DFT results

crystal  space group  case  method  calculated E_gap [eV]  lab value
tetragonal ordered AlP₀.₅Sb₀.₅  P-4m2  -  LAK  1.25  -
AlB2-type zirconium boride  -  -1% (10-10) biaxial strain  DFT-PBE  0.00  -
B1 calcium monoselenide  -  under an applied pressure of 6 GPa  revPBE+D3(BJ)  1.82  CaSe (NaCl structure, Fm-3m) at ambient pressure: band gap = 3.85 eV (2 K, indirect, X-Gamma)
RbBr  Fm-3m  on the lattice of RbI  HSE06@PBE  5.03  unstrained RbBr (NaCl structure, Fm-3m): band gap = 7.2 eV